crystal  space group  system  method  remark  result
Li2MnTeO6  C2, #5  neutral Te antisite on the Li site (TeLi) (6-fold site), 30-atom cell, chemical potentials of the pure elements  mBEEF  doubtful: it includes the strain energy of another functional's geometry  formation energy 6.24 eV
Sn2GeS2Se4  -  Bi at the Sn position (BiSn) in a sheet, Bi doping level: 25%  TASK  doubtful  work function 6.12 eV
Sr3MgPd3  Cmcm, #63  -  HSE06  -  calculated band gap 0.00 eV
RhCo2  P4/nmm  -  PBEsol+DMFT  -  calculated band gap 0.00 eV
NbVO5  C2/m  Ti substituting for Nb, 1 in 6  r2SCAN  -  net spin moment of the cell 1 μB; largest spin moment on one atom 0.715 μB
La6C2N  C2/m, #12  (010) surface plane, 5.5-Å-thick slab  vdW-DF-C09  -  calculated band gap 0.00 eV
Cs6Na2Pb7Sb  Cm, #8  intermediate defect pair  r²SCAN+rVV10  doubtful  interaction energy of the pair (negative for attraction) 0.023 eV
Sc2BiSbTe6  Pm  -  r²SCAN+D3(BJ)  -  formation energy -0.81 eV/atom
InGa3N2As2  P3m1, #156  (11-20) surface plane, 5.4-Å-thick slab  PBEsol  -  mean distance to the nearest neighbour 2.129 Å; distance between the film's outermost nuclei 4.864 Å; shortest distance between two atoms 1.851 Å
zinc oxide  I4cm, #108  Mg at the Zn position (MgZn), 1 out of 16  r2SCAN  -  lattice constant a 6.393 Å; lattice constant c 5.181 Å; mean distance from the doped site to its 4 nearest neighbours 1.968 Å; change in volume per atom 0.003 %
TaWS3Se  Cm, #8  Sb at the Ta position (SbTa), Sb doping level: 25%  r²SCAN+D3(BJ)  doubtful: the average over energy may be far from the value at the Fermi level itself, and can even change the other way  density of states within about 0.4 eV of the Fermi level 0.246 states/eV per atom
HfTaV2S8  P2/m, #10  two-dimensional (2D) nanosheet, 1L  r²SCAN+D3(BJ)  -  work function 5.88 eV